| Formula | Space group | Functional | ε(0) |
|---|---|---|---|
| Cu2HgSiS4 | I-42m | r2SCAN | 13.0 |